| Compound | Space group | System | Functional | Remark | Result | expt. |
|---|---|---|---|---|---|---|
| Nd$_2$MnReSn$_2$ | P$\bar{4}$m2 | external pressure of 1.5 GPa | PBEsol | - | volume 23 Å³ per atom | - |
| Co2Pd8Ga | C2/m | - | PBEsol | - | average Co-site bond length (12 nearest neighbors) 2.659 Å | - |
| ScSb$_3$Se$_4$Te$_2$ | Cm | -1% axial strain in the [010] direction | HSE06+D3 | - | theoretical lowest direct bandgap 1.206 eV | - |
| Ir$_2$Pt$_3$ | R$\bar{3}$m | - | TM | - | formation enthalpy 0.0 eV per atom | - |
| Mg$_3$Rh$_4$Ga | P4/mmm | - | r2SCAN | - | volume 14 Å³ per atom | - |
| Ru$_4$NiAl$_5$ | C2/m | -3% axial strain in the [010] direction | PET-MAD-S 1.6 (machine-learned potential) | - | total energy per atom referenced to zero strain 12.03 meV atom⁻¹; longitudinal stress in uniaxial tension (+) or compression (−) -9.883 GPa | - |
| Mn$_5$Al$_2$ | R$\bar{3}$m | - | PBEsol | doubtful | volume 11 Å³ per atom | - |
| Pt$_2$Pd$_5$ | C2/m | +2% isotropic strain within the (001) plane | r2SCAN | - | average DOS within approximately ±0.2 eV of the Fermi level 1.870 states/eV per atom; total energy per atom referenced to zero strain 6.544 meV atom⁻¹; ⟨σ$_∥$⟩ (tension positive) 3.286 GPa | - |
| CuNiO$_2$ | Pmmm | +1% axial strain in the [010] direction | r2SCAN+rVV10 | - | theoretical E$_g$ 0.0 eV | CuNiO2 (phase not stated): band gap 2.4 eV (sol-gel film on p-Si) |
| Bi4Sc4Se8TeS3 | Pm | on the lattice of Bi4As4Se8TeS3 | r2SCAN0 | - | theoretical lowest direct bandgap 2.026 eV | - |
| ordered Sr$_{0.5}$Ca$_{1.5}$Si$_{0.5}$Ge$_{0.5}$ | P1 | - | r2SCAN | - | electron effective mass 0.25 m_0 | - |
| AlTeS | P2$_1$/c | under +1.5% shear between [010] and [001] | PBEsol | doubtful | average DOS within approximately ±0.4 eV of the Fermi level 0.212 states/eV per atom | - |
| Cu$_2$HgSiSe$_2$Te$_2$ | Fmm2 | - | r2SCAN | - | lattice constant a 8.444 Å; unit-cell edge length b 8.495 Å; unit-cell parameter c 11.29 Å; calculated density 6.307 g cm⁻³; mean nearest-neighbour distance 2.460 Å | - |
| TiMnCoGa | F$\bar{4}$3m | -0.8% isotropic strain within the (001) plane | PBEsol | - | average DOS within approximately ±0.2 eV of the Fermi level 1.062 states/eV per atom; average Fermi velocity 1.337 10⁵ m/s; spin polarization around the Fermi energy -89.29 %; maximum spin magnetic moment on a single atom 0.904 μB; magnetocrystalline anisotropy energy (positive for an easy axis) -0.004 meV atom⁻¹; K$_{MCA}$ (> 0 for an easy axis) -0.056 MJ/m³ | - |
| Ca5MgTe5S | Cm | +1.5% biaxial strain in the (100) plane, other dimensions held | evGW0@r2SCAN | - | theoretical E$_g$ 3.2 eV | - |
| Sc4ZrFe5 | P4/mmm | - | MS-PBEl | - | average DOS within approximately ±0.2 eV of the Fermi level 1.362 states/eV per atom; spin polarization around the Fermi energy -57.04 %; maximum spin magnetic moment on a single atom 2.229 μB | - |